First-principles data

A surface Rh atom (bonded to H and 9 Rh, and to S of the adsorbate; 0.1 Å above the adsorbate-free surface's top heavy atom) beside reacted BuSH (split into C4H9S (on Rh) and H (on Rh)) on clean Rh(111) surface (coverage 1.01 per nm²) was studied in r2SCAN ΔSCF on r2SCAN+rVV10 geometries (remark: its lab check passed, but had no case like this; other products may be lower), where its Rh 3d5/2 binding energy (referenced to the Fermi level, calibrated to one measured line) equals 307.13 eV, its Rh 3d5/2 BE shift from the substrate signal equals -0.09 eV, its Rh 3d5/2 CLS in the initial-state approximation, relative to the substrate peak equals -0.29 eV and its relaxation contribution to the Rh 3d5/2 chemical shift with respect to the substrate peak equals 0.20 eV.